Simulation summary

[DFT-PBEsol] ordered MgGe2Te1.5Se1.5 in Cm (remark: doubtful): hole mass (harmonic mean over directions) = 0.287 m_e
[DFT-PBEsol] CdO6Sn2Sr in R3: transverse speed of sound in a polycrystal = 2.690 km/s, elastic Debye temperature = 375.0 K
[DFT-r2SCAN] Cu3Mg2Sb in R-3m: volume = 16 Å³/atom
[DFT-r2SCAN] ordered Mg0.5Zn0.5S in I-42d: lowest optical phonon at the zone centre (negative if imaginary) = 102.7 cm⁻¹
[DFT-PBEsol] Sr6S5Se in C2/m: transverse speed of sound in a polycrystal = 2.932 km/s, elastic Debye temperature = 321.9 K
[WC] LiAg2Al in Fm-3m, on the lattice of YAg2Al: density of states within about 0.2 eV of the Fermi level = 0.320 states/eV per atom, mean Fermi velocity = 11.09 10⁵ m/s
[PBEsol on HSE06 bands with spin–orbit coupling] MgSe2Sr in R-3m, biaxial ε_∥ = +1.5%, (0001) plane: electron mobility at 300 K (mean over directions) = 201.7 cm²/(V s), electron mobility at 300 K (in the strained plane, on average) = 203.4 cm²/(V s), electron mobility at 300 K (normal to the strained plane) = 198.4 cm²/(V s), hole mobility at 300 K (mean over directions) = 42.07 cm²/(V s), hole mobility at 300 K (in the strained plane, on average) = 28.66 cm²/(V s), hole mobility at 300 K (normal to the strained plane) = 68.90 cm²/(V s)
[vdW-DF] BiCl6Tl in P312: calculated smallest direct gap = 1.657 eV